Computed values

With rev-vdW-DF2, we obtain for Ru(cymene)(tmm) adsorbed on Ru(0001) precovered with 7.5 O per nm² (1.59 nm² cell, cymene: p-cymene, tmm: trimethylenemethane) (remark: this method missed its lab check on clean surfaces) an adsorption energy ΔE_ads (exothermic negative) of -1.58 eV and an adsorption energy difference from the bare surface (positive if weaker) of 0.22 eV. Calculations on Mo(CO)6 adsorbed on bare rutile TiO2(110) (coverage 0.87 per nm², intact) with r²SCAN+rVV10 (remark: not checked against measurements; depends on the slab's thickness) yield an adsorbate binding energy Eb (more negative = stronger binding) of -0.89 eV. Calculations on CH2F2 adsorbed on the Rh(111) surface with r²SCAN+rVV10//rev-vdW-DF2 (remark: the same calculation in rev-vdW-DF2 missed its lab check; the slab's lower magnetic state isn't used) yield an adsorption energy ΔE_ads (exothermic negative) of -0.34 eV and a ΔE_form with HF, CH4 and H2 gases as the energy reference of 1.48 eV. With optB88-vdW//rev-vdW-DF2, we obtain for Si-terminated hexagonal MoSi2(10-11) with adsorbed HN(CH3)2 (remark: the same calculation in rev-vdW-DF2 missed its lab check) an adsorption energy ΔE_ads (exothermic negative) of -1.28 eV and a ΔE_form with CH4, NH3 and H2 gases as the energy reference of 0.60 eV. With RPBE-D3//r²SCAN+rVV10, we obtain for AlMe2(OiPr) adsorbed on bare amorphous InGaZnO4 (associative (non-dissociative) adsorption at 0.86 nm⁻²) (remark: not checked against measurements; one small patch, and a learned potential made the glass; counts from the monomer, though the vapour can be largely dimers) an adsorbate binding energy Eb (more negative = stronger binding) of -2.94 eV. With ωB97M-V//r²SCAN+rVV10, we obtain for C2H5SH* on clean Cu2O(111) (associative (non-dissociative) adsorption at 0.81 nm⁻²) (remark: not checked against measurements; distant slab atoms move, so it may depend on the cell's size; the surface is metastable, as it has a lower form) an adsorbate binding energy Eb (more negative = stronger binding) of -1.71 eV. With rev-vdW-DF2, we obtain for HCHO adsorbed on a bare TiN(100) slab (associative (non-dissociative) adsorption at 0.86 nm⁻²) (remark: the same calculation in r2SCAN+rVV10 missed its lab check) an adsorbate binding energy Eb (more negative = stronger binding) of -1.28 eV. With r²SCAN+rVV10, we obtain for SiH3(NMe2) adsorbed on Ge(100)-(2×1), with one H on each dimer atom (associative (non-dissociative) adsorption at 0.78 nm⁻²) (remark: not checked against measurements) an adsorbate binding energy Eb (more negative = stronger binding) of -0.37 eV. Calculations on tricarbonyl(1,3-cyclohexadiene)ruthenium adsorbed on bare Mo(110) (coverage 0.89 per nm², intact) with vdW-DF2 (remark: the same calculation in r2SCAN+rVV10 missed its lab check) yield an adsorbate binding energy Eb (more negative = stronger binding) of -2.62 eV. With optB88-vdW//rev-vdW-DF2, we obtain for SiO(ads) on NiSi2(111) with Si termination (remark: the same calculation in rev-vdW-DF2 missed its lab check) an adsorption energy ΔE_ads (exothermic negative) of -2.53 eV and a ΔE_form with H2O, SiH4 and H2 gases as the energy reference of -1.30 eV. With rev-vdW-DF2//r²SCAN+rVV10, we obtain for Pt(MeCp)Me3 adsorbed on hydroxylated hexagonal La2O3(0001), with 10.0 OH per nm² (coverage 0.83 per nm², intact) (remark: not checked against measurements; one of several forms of this termination; the surface is metastable, as it has a lower form) an adsorbate binding energy Eb (more negative = stronger binding) of -0.63 eV. With rev-vdW-DF2//r²SCAN+rVV10, we obtain for hexafluorobutadiene adsorbed on amorphous SiO2 with 4.1 OH per nm² (associative (non-dissociative) adsorption at 0.69 nm⁻²) (remark: the same calculation in r2SCAN+rVV10 missed its lab check; one small patch, and a learned potential made the glass; the surface is metastable, as it has a lower form) an adsorbate binding energy Eb (more negative = stronger binding) of -0.61 eV. With HSE06-D3//r²SCAN+rVV10, we obtain for NH3 adsorbed on diamond(111), with one H on each top C atom (coverage 1.14 per nm², intact) (remark: not checked against measurements) an adsorbate binding energy Eb (more negative = stronger binding) of -0.13 eV. Calculations on H2S adsorbed on bare bixbyite Y2O3(111) (coverage 0.52 per nm², intact) with ωB97M-V//r²SCAN+rVV10 (remark: not checked against measurements; at best metastable, as a reacted form is lower in r2SCAN+rVV10) yield an adsorbate binding energy Eb (more negative = stronger binding) of -0.36 eV. With rev-vdW-DF2//r²SCAN+rVV10, we obtain for MeOH adsorbed on Si(110), with one H on each top Si atom (associative (non-dissociative) adsorption at 0.80 nm⁻²) (remark: not checked against measurements) an adsorbate binding energy Eb (more negative = stronger binding) of -0.20 eV. Calculations on CH2CHCHCH2* on Si-terminated C54-TiSi2(111) with rev-vdW-DF2 (remark: this method missed its lab check) yield an adsorption energy ΔE_ads (exothermic negative) of -1.22 eV and a formation energy referenced to gas-phase CH4 and H2 of 3.55 eV. Calculations on adsorbed HCl on the aluminum-terminated (001) surface of θ-phase CuAl2 precovered by 13.7 oxygen atoms per square nanometer (slab cell with a surface area of 1.46 nm²) with rev-vdW-DF2 (remark: this method missed its lab check on clean surfaces; the surface itself rearranges; the layer rearranges into a lower form than its reference; an adsorbed state may be short-lived; the layer has a lower arrangement that the search missed; may include a further rebuilding of the surface) yield an adsorption energy ΔE_ads (exothermic negative) of 0.09 eV. With rev-vdW-DF2, we obtain for BH2Cl adsorbed on the Ir(111) surface (remark: this method missed its lab check) an adsorption energy ΔE_ads (exothermic negative) of -2.07 eV and a ΔE_form with BH3, HCl and H2 gases as the energy reference of -3.02 eV. Calculations on thiophene adsorbed on bare Cu(111) (associative (non-dissociative) adsorption at 1.14 nm⁻²) with rev-vdW-DF2 (remark: the same calculation in r2SCAN+rVV10 missed its lab check) yield an adsorbate binding energy Eb (more negative = stronger binding) of -0.63 eV. With ωB97M-V//r²SCAN+rVV10, we obtain for GaMe3 adsorbed on bare bixbyite In2O3(111) (associative (non-dissociative) adsorption at 0.56 nm⁻²) (remark: not checked against measurements; at best metastable, as a reacted form is lower in r2SCAN+rVV10) an adsorbate binding energy Eb (more negative = stronger binding) of -1.62 eV. Calculations on benzotriazole adsorbed on β-Si3N4(0001) with 6.0 F and 6.0 NH per nm² (associative (non-dissociative) adsorption at 0.67 nm⁻²) with r²SCAN+rVV10 (remark: not checked against measurements) yield an adsorbate binding energy Eb (more negative = stronger binding) of -0.71 eV. Calculations on SiH2(NHtBu)2 adsorbed on fluorinated monoclinic HfO2(-111), with 18.3 F per nm² (coverage 0.76 per nm², intact) with rev-vdW-DF2//r²SCAN+rVV10 (remark: not checked against measurements; the surface is metastable, as it has a lower form; a bond of the surface opens) yield an adsorbate binding energy Eb (more negative = stronger binding) of -0.92 eV. Calculations on H2S adsorbed on bare NiO(100) (coverage 0.73 per nm², intact) with r²SCAN+rVV10 (remark: not checked against measurements; no Hubbard U) yield an adsorbate binding energy Eb (more negative = stronger binding) of -0.68 eV. Calculations on SiCl4 adsorbed on hydroxylated MgO(111), with 13.1 bridging OH per nm² (associative (non-dissociative) adsorption at 1.09 nm⁻²) with HSE06-D3//r²SCAN+rVV10 (remark: not checked against measurements; a bond of the surface opens) yield an adsorbate binding energy Eb (more negative = stronger binding) of -1.05 eV.